First-principles data

α-quartz SiO2 (P3221), F on O's site, net spin 1 μB at charge 0 and 0 μB at charge -1, in a metastable form at charge 0 / HISS (remark: one charge is never the lowest (negative U); it has rearranged away from the named sites; such values missed their lab check) / E_em for electron capture at q = 0 (vertical, if radiative): 0.27 eV / vertical photoionization energy for electron emission from charge state -1: 6.56 eV / classical (Franck-Condon) emission energy for radiative hole capture at charge -1: 2.41 eV / vertical photoionisation energy for hole release from charge state 0: 8.71 eV